Calculated properties

Compound & Space group & Method & Result \\
\hline
ScZrTa₂C₄ & I4/mmm & DFT-r2SCAN & imaginary part of the dielectric constant due to interband transitions at 3 eV 12; imaginary part of the dielectric constant due to interband transitions at 5 eV 11 \\
ScCoCuIn & F-43m & DFT-r2SCAN & imaginary part of the dielectric constant due to interband transitions at 0.5 eV 42; imaginary part of the dielectric constant due to interband transitions at 0.75 eV 53; imaginary part of the dielectric constant due to interband transitions at 1 eV 41; imaginary part of the dielectric constant due to interband transitions at 1.25 eV 25; imaginary part of the dielectric constant due to interband transitions at 1.5 eV 17; imaginary part of the dielectric constant due to interband transitions at 2 eV 13 \\
Co2P & Pnma & DFT-r2SCAN & imaginary part of the dielectric constant due to interband transitions at 3 eV 17; imaginary part of the dielectric constant due to interband transitions at 5 eV 8.1 \\
BiPt₄Te₈ & R-3m & r²SCAN+rVV10 & imaginary part of the dielectric constant due to interband transitions at 3 eV 8.6; imaginary part of the dielectric constant due to interband transitions at 5 eV 6.8 \\
TiCo₄Ga₃ & I4/mmm & DFT-r2SCAN & imaginary part of the dielectric constant due to interband transitions at 3 eV 18; imaginary part of the dielectric constant due to interband transitions at 5 eV 9.0 \\
La₃Te₅ & P6₃/mcm & r²SCAN+rVV10 & imaginary part of the dielectric constant due to interband transitions at 0.5 eV 0.04; imaginary part of the dielectric constant due to interband transitions at 0.75 eV 0.26; imaginary part of the dielectric constant due to interband transitions at 1 eV 0.30; imaginary part of the dielectric constant due to interband transitions at 1.25 eV 0.41; imaginary part of the dielectric constant due to interband transitions at 1.5 eV 1.2; imaginary part of the dielectric constant due to interband transitions at 2 eV 3.7 \\
NiRu₂Ga₃ & P4/mmm & DFT-r2SCAN & imaginary part of the dielectric constant due to interband transitions at 3 eV 9.4; imaginary part of the dielectric constant due to interband transitions at 5 eV 7.5 \\
MgPtSe₂ & Immm & r²SCAN+rVV10 & imaginary part of the dielectric constant due to interband transitions at 3 eV 12; imaginary part of the dielectric constant due to interband transitions at 5 eV 6.6 \\